Calculated properties

An O atom (of a hydroxyl; neighbours Ga at 1.84 Å (which has 4 O), In at 2.21 Å (6 O); H at 0.966 Å; 0.97 Å from the defect) at interstitial H (charge -1; as a hydroxyl; nearest metals Ga at 2.3 Å, In at 2.7 Å, In at 2.7 Å, Zn at 3.1 Å and In at 3.2 Å) in a-In–Ga–Zn–O with cation ratio In:Ga:Zn = 3:1:2 was studied in DFT-r2SCAN (remark: such values missed their lab check; a learned potential made the glass; metals trap two of the electrons, and in HSE06 such forms are almost never as stable as charge +1; includes a lasting rearrangement of the glass; the sign means little, as η is near 1), where its quadrupole coupling C_Q of ¹⁷O equals 6.65 MHz and its field-gradient asymmetry η equals 0.85.

Within DFT-r2SCAN, an O atom (bonded to 1 In, 1 Ga and 1 Zn; 3.51 Å from the defect) at an O vacancy (charge 0; the missing O was bonded to 1 In, 1 Ga and 1 Zn; nearest metals In at 1.6 Å, Ga at 1.6 Å, Zn at 2.7 Å, Zn at 3.1 Å and Ga at 3.4 Å) in amorphous InGaZnO4 (a-InGaZnO4) (remark: such values missed their lab check; a learned potential made the glass) is found to have a quadrupole coupling C_Q of ¹⁷O of 5.44 MHz and a field-gradient asymmetry η of 0.43.